Relaxed structures from a DFT study of these cases:
- an N vacancy with added O near the interface of SiO2 on Si3N4 (model 2)
- an N vacancy near the interface of SiO2 on Si3N4 (model 2)

They can include metastable forms and reference structures, such as a clean host or a free molecule. Learned potentials proposed many of the starting structures, and made any amorphous part.

A periodic cell (H17N80O73Si94, net moment 1 μB), relaxed in HSE06:
264
Lattice="11.3 0 0 0 11.3 0 -0.2279 0.9257 25.4412" pbc="T T T"
Si 1.515 0.654 0.145
O 9.855 2.133 0.101
O 3.103 3.382 0.127
O 10.486 9.259 0.125
H 6.304 5.015 0.377
H 2.428 9.167 0.694
N 7.229 5.168 0.759
O 10.677 6.538 0.823
Si 8.71 1.283 0.901
N 2.088 5.806 0.868
H 7.599 8.988 0.919
O 2.908 0.93 0.974
N 0.328 0.154 1.247
H 2.618 6.62 1.156
N 6.961 8.276 1.23
Si 0.229 9.704 1.298
N 7.341 2.342 1.356
Si 3.091 2.47 1.472
N 1.831 9.1 1.508
N 9.582 4.224 1.554
Si 7.304 6.615 1.663
Si 7.882 3.948 1.794
H 5.658 0.436 1.91
N 1.575 2.995 2.223
Si 1.722 4.805 2.215
Si 10.185 5.736 2.167
Si 6.009 1.782 2.399
N 9.215 0.838 2.508
N 4.487 2.728 2.484
N 5.853 6.651 2.534
Si 5.863 8.337 2.552
N 8.729 6.503 2.746
Si 10.803 0.192 2.774
N 10.802 9.771 2.835
N 4.308 8.9 2.938
N 0.36 5.541 3.042
Si 2.673 9.316 3.017
H 5.351 6.006 3.11
H 10.127 9.134 3.225
H 2.743 0.379 3.266
N 7.492 4.255 3.491
N 2.751 4.88 3.586
N 2.823 10.857 3.836
Si 1.108 2.447 3.894
Si 3.791 3.518 3.933
Si 8.456 1.23 4.005
N 6.79 1.737 3.971
N 0.272 0.941 4.116
N 6.458 8.924 4.111
Si 8.165 5.672 4.169
N 1.949 8.305 4.206
H 0.997 8.627 4.365
Si 1.21 5.079 4.492
N 2.666 2.401 4.598
Si 4.799 8.799 4.617
Si 6.714 3.332 4.721
N 0.346 3.633 4.908
N 9.174 2.443 5.056
N 5.055 3.758 5.061
N 9.568 5.464 5.201
N 7.019 6.419 5.231
N 4.238 7.216 5.208
N 8.843 11.265 5.19
Si 7.31 8.126 5.34
Si 2.577 7.436 5.518
N 8.993 8.243 5.526
Si 3.341 11.141 5.47
Si 10.07 3.84 5.613
Si 0.417 0.274 5.782
N 1.735 5.933 5.809
N 4.25 9.785 5.877
Si 9.454 9.846 5.961
N 11.197 9.91 5.953
N 4.275 1.108 6.22
Si 2.843 2.034 6.248
Si 5.53 6.707 6.152
Si 9.202 1.265 6.296
N 7.351 3.797 6.271
N 1.969 0.51 6.351
Si 9.562 6.788 6.381
N 6.246 8.226 6.715
Si 4.872 3.858 6.817
N 10.762 1.165 6.918
N 2.049 8.041 7.082
N 3.196 3.484 7.154
N 10.999 7.23 7.177
Si 0.508 8.824 7.184
Si 5.33 9.579 7.239
N 5.464 5.459 7.302
Si 1.248 6.473 7.333
N 10.157 3.813 7.415
Si 7.209 5.18 7.353
N 8.797 10.034 7.532
N 6.145 11.06 7.519
Si 5.039 1.067 7.729
N 8.206 1.44 7.658
Si 7.302 2.854 7.743
N 8.578 6.179 7.651
N 5.632 2.651 7.829
Si 10.828 2.38 8.12
H 9.102 9.355 8.217
Si 7.707 11.162 8.152
N 1.122 2.675 8.604
Si 2.366 3.816 8.598
Si 9.272 4.843 8.571
H 11.109 10.509 8.6
N 1.816 5.493 8.666
N 4.636 9.357 8.75
N 0.121 9.55 8.662
N 7.707 4.15 8.75
H 4.157 8.472 8.953
N 4.285 0.797 9.293
H 7.751 10.974 9.578
N 10.375 1.905 9.813
N 10.102 5.252 10.011
Si 4.523 10.522 9.966
N 3.212 3.426 10.124
Si 2.199 6.417 10.062
N 3.692 7.275 10.063
Si 0.735 2.179 10.203
Si 0.025 8.854 10.215
H 4.568 6.833 10.299
N 1.363 7.851 10.423
Si 3.569 1.768 10.505
N 9.767 8.123 10.632
H 7.119 8.478 10.588
N 1.943 1.142 10.737
N 3.099 10.082 10.943
Si 9.63 6.508 11.065
Si 2.897 8.41 11.113
N 7.843 1.554 11.21
N 5.785 10.701 11.162
Si 9.492 1.972 11.338
H 7.233 2.353 11.334
N 0.713 3.506 11.257
N 0.256 10.162 11.275
Si 8.303 8.704 11.412
Si 2.297 3.976 11.509
Si 10.699 4.5 11.501
N 2.237 5.622 11.582
O 8.052 6.276 11.579
N 8.673 10.361 11.568
Si 1.739 10.984 11.555
Si 7.313 11.344 11.767
N 4.405 1.596 12.093
N 9.513 3.485 12.155
Si 10.228 10.637 12.221
O 4.626 5.356 12.395
N 10.706 6.022 12.35
N 10.399 1 12.468
Si 5.105 11.36 12.586
N 3.25 7.87 12.692
Si 3.258 6.189 12.827
O 2.697 3.381 12.946
O 7.027 3.918 12.894
N 8.114 8.197 13.096
Si 7.788 6.525 13.22
N 1.603 11.404 13.26
Si 5.726 4.739 13.4
H 3.606 8.506 13.387
N 6.624 11.417 13.394
Si 3.94 2.531 13.489
Si 8.556 3.86 13.507
O 4.071 10.5 13.471
O 10.264 9.866 13.631
Si 0.313 1.23 13.691
O 6.36 6.154 13.923
N 8.848 5.45 14.096
Si 10.379 6.234 14.067
O 4.956 3.572 14.225
O 2.877 5.769 14.343
Si 9.11 8.947 14.274
Si 2.924 11.295 14.305
O 3.514 1.482 14.633
O 8.738 2.774 14.702
O 10.013 7.678 14.775
O 0.309 5.67 14.946
Si 6.923 11.001 15.036
O -0.081 0.692 15.175
O 8.182 9.934 15.198
Si 1.814 5.555 15.538
O 5.618 10.295 15.709
O 2.891 10.538 15.722
O 7.147 1.075 15.894
Si 8.279 2.201 16.161
O 1.915 4.065 16.154
Si 4.251 10.134 16.545
O 2.166 6.659 16.667
Si 10.951 0.819 16.754
O 9.432 1.357 16.931
O 4.032 8.588 16.923
O 7.817 3.508 17.033
O 0.516 2.05 17.318
O 3.072 2.043 17.353
Si 1.794 3.015 17.373
O 8.991 5.956 17.418
O 10.65 8.069 17.543
O 0.032 10.692 17.468
Si 2.942 7.66 17.674
Si 7.881 4.864 17.938
O 4.329 11.06 17.86
O 6.39 5.535 18.057
Si 0.227 9.26 18.236
Si 10.083 6.759 18.323
O 1.779 8.666 18.309
Si 3.771 1.131 18.473
O 3.928 6.753 18.641
O 1.722 3.821 18.763
O 0.065 5.858 18.769
O 4.975 2.027 19.064
Si 5.24 5.921 19.165
O 8.457 4.528 19.408
O 2.727 0.796 19.684
Si 0.806 4.751 19.701
O 9.381 7.295 19.69
O 10.846 9.461 19.72
O 4.679 4.539 19.805
O 8.754 2.095 20.121
Si 4.945 3.046 20.32
O 10.897 3.847 20.333
Si 9.294 3.624 20.44
O 5.993 6.709 20.374
Si 9.859 8.52 20.631
O 1.871 5.394 20.746
O 6.426 11.743 20.807
Si 7.464 1.674 21.01
O 6.412 2.935 21.012
Si 2.937 1.131 21.259
O 3.726 2.573 21.31
O 8.517 9.186 21.259
O 8.867 4.005 21.942
O 10.763 7.971 21.857
O 3.97 11.338 21.885
O 1.52 1.088 22.049
Si 5.892 6.492 21.986
Si 2.641 6.013 22.054
O 2.077 7.524 22.141
Si 5.557 11.316 22.145
O 4.265 6.241 22.193
O 8.154 1.312 22.439
O 6.095 9.852 22.43
Si 7.514 9.1 22.549
O 6.61 5.195 22.603
O 1.12 9.91 22.576
O 6.863 7.613 22.698
Si 0.807 8.341 22.67
Si 0.79 11.386 23.12
Si 7.899 4.425 23.169
O 2.129 5.042 23.241
O 10.479 11.525 23.375
O 5.866 0.938 23.465
Si 7.33 1.569 23.811
O 8.382 9.805 23.758
O 7.235 3.164 23.954
O 8.88 5.177 24.211
O 0.592 7.964 24.21
Si 9.35 10.949 24.445
O 1.038 2.829 24.564
Si 1.557 4.374 24.587
O 1.5 11.613 24.571
N 0.145 5.255 25.077
N 8.245 12.196 25.124
Si 9.855 4.662 25.424
Si 0.426 6.933 25.41

A periodic cell (H17N80O73Si94, charge -1), relaxed in HSE06:
264
Lattice="11.3 0 0 0 11.3 0 -0.2279 0.9257 25.4412" pbc="T T T"
Si 1.508 0.648 0.141
O 9.85 2.132 0.097
O 3.096 3.374 0.121
O 10.483 9.254 0.122
H 6.301 5.014 0.378
H 2.424 9.166 0.696
N 7.226 5.168 0.757
O 10.678 6.534 0.818
Si 8.706 1.283 0.902
N 2.089 5.796 0.871
H 7.595 8.987 0.921
O 2.901 0.927 0.969
N 0.32 0.151 1.242
H 2.618 6.61 1.16
N 6.955 8.274 1.225
Si 0.224 9.702 1.298
N 7.338 2.342 1.354
Si 3.085 2.466 1.472
N 9.579 4.223 1.55
N 1.827 9.101 1.51
Si 7.299 6.614 1.663
Si 7.88 3.948 1.795
H 5.657 0.437 1.909
N 1.571 2.991 2.223
Si 1.719 4.8 2.221
Si 10.183 5.734 2.166
Si 6.005 1.783 2.401
N 9.213 0.841 2.506
N 4.481 2.725 2.482
N 5.842 6.65 2.524
Si 5.857 8.337 2.55
N 8.726 6.502 2.74
Si 10.8 0.193 2.775
N 10.794 9.773 2.832
N 4.303 8.899 2.937
N 0.357 5.541 3.04
Si 2.67 9.319 3.021
H 5.357 6.011 3.12
H 10.139 9.131 3.244
H 2.713 0.385 3.278
N 7.492 4.256 3.488
N 2.747 4.877 3.588
N 2.824 10.859 3.837
Si 1.104 2.447 3.899
Si 3.787 3.515 3.937
Si 8.455 1.232 4.007
N 6.789 1.739 3.969
N 0.271 0.94 4.113
N 6.455 8.928 4.103
Si 8.166 5.673 4.17
N 1.945 8.307 4.206
H 1.001 8.643 4.383
Si 1.205 5.08 4.497
N 2.662 2.401 4.602
Si 4.798 8.8 4.62
Si 6.716 3.334 4.725
N 0.339 3.634 4.905
N 9.171 2.444 5.055
N 5.055 3.76 5.058
N 9.568 5.467 5.196
N 7.013 6.427 5.212
N 4.235 7.217 5.205
N 8.841 11.266 5.184
Si 7.309 8.13 5.333
Si 2.574 7.439 5.521
N 8.992 8.245 5.517
Si 3.34 11.145 5.475
Si 10.064 3.841 5.621
Si 0.412 0.274 5.786
N 1.731 5.937 5.809
N 4.249 9.788 5.876
N 11.195 9.909 5.948
Si 9.453 9.848 5.961
Si 5.532 6.709 6.148
N 4.269 1.111 6.226
N 1.965 0.508 6.348
Si 9.2 1.264 6.299
Si 2.837 2.036 6.26
N 7.356 3.802 6.269
Si 9.559 6.791 6.382
N 6.243 8.231 6.702
Si 4.867 3.86 6.817
N 10.761 1.172 6.911
N 3.194 3.494 7.148
N 2.045 8.045 7.078
N 10.998 7.231 7.172
Si 0.502 8.825 7.19
Si 5.332 9.585 7.244
N 5.466 5.461 7.295
Si 1.247 6.474 7.339
N 10.156 3.817 7.413
Si 7.208 5.177 7.364
N 8.798 10.04 7.526
N 6.151 11.066 7.5
N 8.573 6.18 7.645
Si 5.04 1.067 7.737
N 8.203 1.442 7.656
Si 7.303 2.855 7.744
N 5.634 2.654 7.82
Si 10.833 2.384 8.128
H 9.178 9.423 8.232
Si 7.705 11.162 8.155
N 1.133 2.665 8.59
Si 2.367 3.815 8.605
Si 9.276 4.849 8.579
H 11.178 10.53 8.623
N 7.707 4.152 8.749
N 1.821 5.499 8.665
N 0.097 9.545 8.659
N 4.652 9.365 8.755
H 4.18 8.475 8.969
N 4.299 0.799 9.294
H 7.754 10.963 9.578
N 10.376 1.916 9.797
N 10.105 5.264 10.005
Si 4.527 10.525 9.984
N 3.227 3.431 10.112
Si 2.202 6.43 10.063
N 3.693 7.292 10.054
Si 0.735 2.172 10.207
Si 0.022 8.869 10.233
H 4.562 6.846 10.312
N 1.364 7.862 10.416
Si 3.571 1.769 10.512
N 9.771 8.126 10.635
H 7.136 8.48 10.598
N 1.951 1.147 10.735
N 3.101 10.096 10.941
Si 9.632 6.512 11.071
Si 2.894 8.43 11.111
N 7.838 1.554 11.185
N 0.726 3.534 11.212
N 5.793 10.7 11.171
Si 9.497 1.957 11.347
H 7.231 2.354 11.307
N 0.26 10.185 11.264
Si 8.317 8.721 11.426
Si 2.307 3.986 11.497
Si 10.701 4.497 11.502
N 2.255 5.633 11.575
O 8.057 6.262 11.582
N 8.684 10.37 11.583
Si 1.736 11.007 11.608
Si 7.324 11.35 11.776
N 4.416 1.595 12.089
N 9.497 3.494 12.124
Si 10.256 10.681 12.245
N 10.714 6.021 12.35
O 4.65 5.381 12.392
N 10.401 1.027 12.462
Si 5.11 11.359 12.597
N 3.259 7.881 12.683
Si 3.275 6.2 12.821
O 2.747 3.417 12.922
O 7.031 3.926 12.881
N 8.117 8.187 13.098
Si 7.796 6.516 13.223
N 1.598 11.409 13.271
Si 5.734 4.741 13.4
H 3.601 8.527 13.376
N 6.633 11.427 13.4
Si 3.947 2.529 13.488
Si 8.562 3.852 13.494
O 4.087 10.498 13.486
O 10.285 9.811 13.596
Si 0.321 1.477 13.793
O 6.374 6.147 13.942
N 8.86 5.438 14.095
Si 10.387 6.226 14.069
O 4.966 3.576 14.224
O 2.894 5.79 14.34
Si 9.126 8.939 14.265
Si 2.905 11.301 14.29
O 3.548 1.476 14.632
O 8.701 2.77 14.695
O 10.006 7.661 14.79
O 0.323 5.683 14.952
Si 6.939 10.994 15.035
O 11.108 11.83 15.136
O 8.199 9.929 15.19
Si 1.829 5.566 15.529
O 5.642 10.277 15.716
O 2.907 10.551 15.725
O 7.16 1.055 15.915
Si 8.287 2.194 16.159
O 1.963 4.095 16.171
Si 4.263 10.143 16.533
Si 10.937 0.779 16.69
O 2.17 6.679 16.66
O 4.038 8.601 16.944
O 9.446 1.393 16.96
O 7.803 3.504 17.034
O 0.555 2 17.221
Si 1.797 2.992 17.329
O 3.106 2.06 17.354
O 8.982 5.951 17.428
O 0.014 10.689 17.509
O 10.643 8.062 17.563
Si 2.94 7.671 17.672
Si 7.87 4.855 17.932
O 4.353 11.064 17.859
O 6.381 5.534 18.059
Si 0.221 9.26 18.246
Si 10.079 6.748 18.327
O 1.774 8.662 18.327
Si 3.785 1.13 18.462
O 3.92 6.752 18.646
O 1.68 3.766 18.747
O 0.058 5.84 18.767
O 4.986 2.019 19.08
Si 5.23 5.92 19.161
O 8.435 4.519 19.411
O 2.738 0.789 19.677
Si 0.796 4.718 19.682
O 9.381 7.27 19.706
O 10.846 9.438 19.746
O 4.678 4.538 19.814
O 8.741 2.087 20.126
Si 4.94 3.043 20.325
O 10.88 3.838 20.339
Si 9.279 3.618 20.435
O 5.985 6.706 20.377
Si 9.85 8.502 20.639
O 1.868 5.356 20.73
O 6.422 11.732 20.817
Si 7.455 1.668 21.015
O 6.4 2.926 21.034
Si 2.933 1.126 21.248
O 3.716 2.57 21.314
O 8.501 9.169 21.261
O 8.854 3.999 21.942
O 10.735 7.964 21.889
O 3.963 11.336 21.893
O 1.514 1.075 22.039
Si 2.627 5.993 22.034
Si 5.878 6.485 21.985
O 2.051 7.501 22.116
O 4.249 6.233 22.189
Si 5.548 11.311 22.152
O 8.148 1.304 22.445
O 6.083 9.847 22.443
O 6.595 5.19 22.61
Si 7.502 9.091 22.551
O 1.12 9.897 22.576
O 6.845 7.607 22.705
Si 0.798 8.328 22.668
Si 0.787 11.375 23.113
Si 7.888 4.42 23.168
O 2.119 5.031 23.233
O 10.476 11.513 23.371
O 5.86 0.932 23.474
Si 7.324 1.564 23.814
O 8.375 9.799 23.759
O 7.228 3.159 23.957
O 8.871 5.174 24.208
O 0.612 7.957 24.214
Si 9.345 10.943 24.443
O 1.029 2.822 24.558
Si 1.551 4.367 24.582
O 1.495 11.609 24.565
N 0.14 5.25 25.071
N 8.243 12.192 25.126
Si 9.849 4.661 25.419
Si 0.429 6.926 25.411
